Computed values

zinc zeolitic imidazolate framework with chlorine in the 2-position and hydrogen in the 4,5-positions | PBE-D4 | bulk modulus B (isotropic strain) 8.42 GPa | static dielectric constant 2.08 | density 1.08 g/cm^3
SiGeO₄ zeolite TON with 12 bridging CF₂ groups | The DFT code (rVV10) | bulk modulus B (isotropic strain) 31.5 GPa | static dielectric constant 4.53 | density 2.75 g/cm^3
beryllium zeolitic imidazolate framework with fluorine in the 2-position and nitrogen in the 4,5-positions | PBE-D4 | bulk modulus B (isotropic strain) 14.8 GPa | static dielectric constant 1.91 | density 0.963 g/cm^3
ATO-type SiO₂ containing 4 bridging NH groups | PBE-D3 | bulk modulus B (isotropic strain) 21.3 GPa | index of refraction (n) 1.484 | static dielectric constant 3.93
coordination polymer LaY[Co(CN)₆]2 | PBE-D3 | bulk modulus B (isotropic strain) 22.9 GPa | H₂ binding energy 12.4 kJ/mol | diameter of the largest included sphere (D_i) 4.05 Å
−0.8%-strained GaIn[Ir(CN)₆]2 | PBE-D3 | bulk modulus B (isotropic strain) 35.1 GPa | H₂O binding energy 33.3 kJ/mol | diameter of the largest included sphere (D_i) 3.81 Å
Be-ZIF with CN at the 2-position and H at the 4- and 5-positions of the linker | The DFT code (rVV10) | bulk modulus B (isotropic strain) 12.2 GPa | index of refraction (n) 1.442 | static dielectric constant 2.57
beryllium zeolitic imidazolate framework with fluorine in the 2-position and hydrogen in the 4,5-positions | PBE-D4 | bulk modulus B (isotropic strain) 8.44 GPa | static dielectric constant 2.06 | density 0.966 g/cm^3
TON-type SiO2 with 3 CF2 bridges | PBE-D3 | bulk modulus B (isotropic strain) 26.6 GPa | static dielectric constant 3.79 | H₂O binding energy 35.4 kJ/mol
Zn-ZIF with CH₃ at the 2-position and N at the 4- and 5-positions of the linker | PBE-D4 | bulk modulus B (isotropic strain) 10.3 GPa | static dielectric constant 2.40 | density 0.935 g/cm^3